Computed values

formula	system	theory	remark	result
the aqueous cleavage of the Si-H bond of SiH(SiH3)2-H (a cluster model of silicon) by H3PO4	3 further explicit waters, etchant at 1 mol/L, direct path with no adduct	r2SCAN-D4/SMD//B3LYP-D4	this method missed its lab check	Gibbs energy of the reactant complex relative to the separated reactants (25 °C) 30.6 kJ/mol; Gibbs energy of the transition state relative to the separated reactants (Si-O forms, Si-H breaks and 2 H transfers, 25 °C) 99.7 kJ/mol; Gibbs energy of the product complex relative to the separated reactants (25 °C) -26.6 kJ/mol
aqueous cleavage of the Si-O bond of C6H18O3Si3 (SMILES C[Si]1(C)O[Si](C)(C)[O:2][Si:1](C)(C)O1, between its mapped atoms) by water	+3 explicit H2O, pure H2O, direct, no adduct	r2SCAN-D4/SMD//B3LYP-D4	this method missed its lab check	Gibbs energy of the reactant complex relative to the separated reactants (25 °C) 23.1 kJ/mol; Gibbs energy of the transition state relative to the separated reactants (Si-O forms, Si-O breaks and 4 H transfers, 25 °C) 129.1 kJ/mol; Gibbs energy of the product complex relative to the separated reactants (25 °C) 15.1 kJ/mol
hydrolysis of the Si–N bond in the silicon nitride cluster model Si(NH2)F2-N(SiH3)2 by water in aqueous solution	+3 explicit H2O, pure H2O, associative	ωB97M-V/SMD//B3LYP-D4	this method missed its lab check	Gibbs energy of the reactant complex relative to the separated reactants (25 °C) 20.7 kJ/mol; Gibbs energy of the first transition state relative to the separated reactants (Si-O forms, 25 °C) 33.1 kJ/mol; Gibbs energy of the first intermediate relative to the separated reactants (adduct, 25 °C) 23.7 kJ/mol; Gibbs energy of the second transition state relative to the separated reactants (3 H transfers, 25 °C) 29.4 kJ/mol; Gibbs energy of the second intermediate relative to the separated reactants (adduct, 25 °C) -21.8 kJ/mol; Gibbs energy of the third transition state relative to the separated reactants (Si-O forms, 25 °C) -5.0 kJ/mol
F⁻ attack on Si(CH2SiH3)(OH)2-CH2SiH3 (a cluster representing SiC or SiCO) with Si–C cleavage in water	extra explicit waters: 3, etchant: 1 M, mechanism: associative	PBE0-D3(BJ)/SMD//B3LYP-D4	this method missed its lab check	Gibbs energy of the reactant complex relative to the separated reactants (25 °C) 16.1 kJ/mol; Gibbs energy of the first transition state relative to the separated reactants (Si-F forms, 25 °C) 57.4 kJ/mol; Gibbs energy of the intermediate relative to the separated reactants (adduct, 25 °C) 55.8 kJ/mol; Gibbs energy of the second transition state relative to the separated reactants (Si-C breaks and H transfer, 25 °C) 143.3 kJ/mol; Gibbs energy of the product complex relative to the separated reactants (25 °C) -47.2 kJ/mol
the aqueous cleavage of the Si-H bond of Si(GeH3)(SiH3)(OH)-H (a cluster model of SiGe) by OH⁻	3 further explicit waters, etchant at 1 mol/L, associative path	ωB97M-V/SMD//B3LYP-D4	this method missed its lab check	Gibbs energy of the reactant complex relative to the separated reactants (25 °C) -13.6 kJ/mol; Gibbs energy of the first transition state relative to the separated reactants (Si-O forms and H transfer, 25 °C) 34.8 kJ/mol; Gibbs energy of the intermediate relative to the separated reactants (adduct, 25 °C) -1.3 kJ/mol; Gibbs energy of the second transition state relative to the separated reactants (Si-H breaks and 2 H transfers, 25 °C) 36.9 kJ/mol; Gibbs energy of the product complex relative to the separated reactants (25 °C) -86.0 kJ/mol
hydrolytic cleavage of the silicon–nitrogen bond of the SiCN model compound Si(CH2SiH3)(OH)2-NHSiH3 facilitated by aqueous H3PO4	extra explicit waters: 3, etchant: 1 M, mechanism: associative	LC-ωPBE-D3(BJ)/SMD//B3LYP-D4	this method missed its lab check	Gibbs energy of the reactant complex relative to the separated reactants (25 °C) 23.7 kJ/mol; Gibbs energy of the first transition state relative to the separated reactants (Si-O forms, 25 °C) 42.4 kJ/mol; Gibbs energy of the first intermediate relative to the separated reactants (adduct, 25 °C) 26.6 kJ/mol; Gibbs energy of the second intermediate relative to the separated reactants (adduct, 25 °C) 21.4 kJ/mol; Gibbs energy of the third transition state relative to the separated reactants (Si-N breaks, 25 °C) 26.9 kJ/mol; Gibbs energy of the product complex relative to the separated reactants (25 °C) -32.8 kJ/mol
splitting of the silicon model compound Si(OH)2F-SiH3 at the Si-Si bond by HF in water	extra explicit waters: 3, etchant: 1 M, mechanism: associative	r2SCAN-D4/SMD//B3LYP-D4	this method missed its lab check	Gibbs energy of the reactant complex relative to the separated reactants (25 °C) 8.3 kJ/mol; Gibbs energy of the first transition state relative to the separated reactants (Si-F forms and 2 H transfers, 25 °C) 28.6 kJ/mol; Gibbs energy of the intermediate relative to the separated reactants (adduct, 25 °C) 15.9 kJ/mol; Gibbs energy of the second transition state relative to the separated reactants (Si-Si breaks and 3 H transfers, 25 °C) 76.5 kJ/mol; Gibbs energy of the product complex relative to the separated reactants (25 °C) -111.8 kJ/mol
the aqueous cleavage of the Si-O bond of Si-OH at a corner of the cage Si4O6, whose other corners bear H (a cluster model of SiO2) by HF with H3O⁺	3 further explicit waters, etchant at 1 mol/L, its parts already together, associative path	ωB97M-V/SMD//B3LYP-D4	this method missed its lab check	Gibbs energy of the reactant complex relative to the separated reactants (25 °C) 34.1 kJ/mol; Gibbs energy of the first transition state relative to the separated reactants (Si-F forms, 25 °C) 50.2 kJ/mol; Gibbs energy of the first intermediate relative to the separated reactants (adduct, 25 °C) 37.4 kJ/mol; Gibbs energy of the second intermediate relative to the separated reactants (adduct, 25 °C) 25.4 kJ/mol; Gibbs energy of the third transition state relative to the separated reactants (Si-O breaks, 25 °C) 33.4 kJ/mol; Gibbs energy of the product complex relative to the separated reactants (25 °C) 24.1 kJ/mol